DFT results

| Formula | System | Functional | Remark | Attacked-Ti Bader charge [e] | net Bader charge on the departing O [e] | Atoms-in-molecules (AIM) net charge of the molecule's fluorine [e] | Bader charge on the transferred H atom [e] |
|---|---|---|---|---|---|---|---|
| amorphous phase of TiO2 | reaction Ti-O + HF → Ti-F + H-O of one molecule with one Ti-O bond, FS of the reaction at a single 1.88 Å bond chosen for low ETS, 6 O around the attacked Ti and 3 Ti around the leaving O, its other bonds at 94° and 131° to this one | r2SCAN+rVV10 | a learned potential made the glass; other bonds change too; the attacked bond doesn't fully break | 2.34 | -1.29 | -0.66 | 0.66 |